Formula & System & Functional & Remark & Electronic energy of TS2 (In–O bond formation) relative to separated reactants [kJ/mol] \\
\hline
oxidation of the In–P bond in the InP cluster model In(OH)2(H2O)-PH2 by H2O2 in aqueous solution & 2 further explicit waters, etchant at 1 mol/L, multistep oxidation & ωB97M-V/SMD//B3LYP-D4 & this method missed its lab check; no saddle was found, so a constrained structure stands in for it; includes the metal's uptake of water; the metal may hold too few waters & -366.4 \\